First-principles data

Q: What does DFT (r2SCAN) give for La$_{3}$Pd$_{4}$Al$_{2}$ (space group C2/m)?
A: The electrons per atom (filled shells, La 5d) is 2.0, the band centre from the Fermi level (filled shells, La 5d) is -2.19 eV, the electrons per atom (filled shells, La 4f) is 0.2, the band centre from the Fermi level (filled shells, La 4f) is -2.07 eV, the electrons per atom (filled shells, Pd 4d) is 9.2 and the band centre from the Fermi level (filled shells, Pd 4d) is -3.49 eV.

Task: estimate the DFT (r2SCAN) result for CaGeSeO$_{6}$ (space group P$\bar{3}$1c).
Answer: electrons per atom (filled shells, O 2p) 5.0 and band centre from the valence band top (filled shells, O 2p) -2.19 eV

Q: What does DFT (r2SCAN) give for La$_{2}$Pd$_{4}$Al$_{3}$Sn (space group P$\bar{4}$m2)?
A: The electrons per atom (filled shells, Al 3p) is 2.0, the band centre from the Fermi level (filled shells, Al 3p) is -2.65 eV, the electrons per atom (filled shells, Sn 5s) is 1.3, the band centre from the Fermi level (filled shells, Sn 5s) is -7.83 eV, the electrons per atom (filled shells, Sn 5p) is 2.7 and the band centre from the Fermi level (filled shells, Sn 5p) is -3.03 eV.

Task: estimate the DFT (r2SCAN) result for Sr$_{2}$Bi$_{2}$O$_{5}$ (space group Ima2).
Answer: electrons per atom (filled shells, Bi 6s) 1.7, band centre from the valence band top (filled shells, Bi 6s) -9.16 eV, electrons per atom (filled shells, Bi 6p) 1.5, band centre from the valence band top (filled shells, Bi 6p) -4.20 eV, electrons per atom (filled shells, O 2p) 5.1 and band centre from the valence band top (filled shells, O 2p) -2.99 eV

Q: What does DFT (r2SCAN) give for ZrPd12Sn3 (space group P4/mmm)?
A: The electrons per atom (filled shells, Zr 4d) is 2.7, the band centre from the Fermi level (filled shells, Zr 4d) is -3.25 eV, the electrons per atom (filled shells, Pd 4d) is 9.3, the band centre from the Fermi level (filled shells, Pd 4d) is -3.03 eV, the electrons per atom (filled shells, Sn 5s) is 1.4 and the band centre from the Fermi level (filled shells, Sn 5s) is -7.75 eV.

Task: estimate the r2SCAN+rVV10 result for InRb2Sb2Sr (space group No. 72).
Answer: electrons per atom (filled shells, Rb 4p) 6.0, band centre from the Fermi level (filled shells, Rb 4p) -13.00 eV, electrons per atom (filled shells, In 5s) 1.5, band centre from the Fermi level (filled shells, In 5s) -4.97 eV, electrons per atom (filled shells, In 5p) 1.8 and electrons per atom (filled shells, Sb 5s) 1.7

Task: estimate the r2SCAN+rVV10 result for Ac4N2Se2S (space group C2/m).
Answer: electrons per atom (filled shells, Ac 6d) 1.6, band centre from the valence band top (filled shells, Ac 6d) -2.36 eV, electrons per atom (filled shells, Ac 5f) 0.5, band centre from the valence band top (filled shells, Ac 5f) -2.14 eV, electrons per atom (filled shells, N 2p) 3.8 and band centre from the valence band top (filled shells, N 2p) -0.92 eV

Task: estimate the r2SCAN+rVV10 result for Fr$_{2}$PbS$_{2}$ (space group P2$_{1}$/c).
Answer: electrons per atom (filled shells, Pb 6s) 1.8, band centre from the valence band top (filled shells, Pb 6s) -7.21 eV, electrons per atom (filled shells, Pb 6p) 1.9, electrons per atom (filled shells, S 3p) 5.0 and band centre from the valence band top (filled shells, S 3p) -1.35 eV

Task: estimate the DFT (r2SCAN) result for WFe$_{4}$Ge (space group Imma).
Answer: electrons per atom (filled shells, Ge 4p) 3.3 and band centre from the Fermi level (filled shells, Ge 4p) -4.51 eV

Q: What does DFT (r2SCAN) give for BaPd$_{2}$As$_{2}$ (space group P4/nmm)?
A: The electrons per atom (filled shells, Ba 5p) is 6.0, the band centre from the Fermi level (filled shells, Ba 5p) is -13.17 eV, the electrons per atom (filled shells, Pd 4d) is 9.3, the band centre from the Fermi level (filled shells, Pd 4d) is -3.17 eV, the electrons per atom (filled shells, As 4s) is 1.7 and the band centre from the Fermi level (filled shells, As 4s) is -11.01 eV.

Q: What does DFT (r2SCAN) give for LaMgZn$_{2}$Al (space group I$\bar{4}$m2)?
A: The electrons per atom (filled shells, Al 3p) is 3.1 and the band centre from the Fermi level (filled shells, Al 3p) is -2.17 eV.

Task: estimate the DFT (r2SCAN) result for La$_{3}$Au$_{2}$Sn$_{4}$ (space group C2/m).
Answer: electrons per atom (filled shells, La 5d) 2.1, band centre from the Fermi level (filled shells, La 5d) -2.22 eV, electrons per atom (filled shells, La 4f) 0.1, band centre from the Fermi level (filled shells, La 4f) -1.75 eV, electrons per atom (filled shells, Au 5d) 9.6 and band centre from the Fermi level (filled shells, Au 5d) -5.01 eV

Q: What does r2SCAN+U give for PbCo(SeO$_{3}$)$_{2}$ (space group Pna2$_{1}$)?
A: The electrons per atom (filled shells, Pb 6s) is 1.9, the band centre from the valence band top (filled shells, Pb 6s) is -5.88 eV, the electrons per atom (filled shells, Pb 6p) is 0.9, the band centre from the valence band top (filled shells, Pb 6p) is -3.65 eV, the electrons per atom (filled shells, Co 3d) is 7.2 and the band centre from the valence band top (filled shells, Co 3d) is -2.40 eV.

Q: What does DFT (r2SCAN) give for YTaCo$_{2}$Sb$_{2}$ (space group Pmn2$_{1}$)?
A: The electrons per atom (filled shells, Sb 5s) is 1.5, the band centre from the valence band top (filled shells, Sb 5s) is -9.97 eV, the electrons per atom (filled shells, Sb 5p) is 3.6 and the band centre from the valence band top (filled shells, Sb 5p) is -3.41 eV.

Task: estimate the DFT (r2SCAN) result for SrNiSn$_{3}$ (space group Pmn2$_{1}$).
Answer: electrons per atom (filled shells, Ni 3d) 8.9, band centre from the Fermi level (filled shells, Ni 3d) -1.98 eV, electrons per atom (filled shells, Sn 5s) 1.6, band centre from the Fermi level (filled shells, Sn 5s) -7.10 eV, electrons per atom (filled shells, Sn 5p) 2.9 and band centre from the Fermi level (filled shells, Sn 5p) -2.51 eV

Q: What does r2SCAN+U+rVV10 give for K$_{2}$MnI$_{2}$Br$_{4}$ (space group C2/m)?
A: The electrons per atom (filled shells, K 3p) is 6.0, the band centre from the Fermi level (filled shells, K 3p) is -12.67 eV, the electrons per atom (filled shells, Mn 3d) is 5.2, the band centre from the Fermi level (filled shells, Mn 3d) is -4.11 eV, the electrons per atom (filled shells, I 5p) is 5.3 and the band centre from the Fermi level (filled shells, I 5p) is -1.29 eV.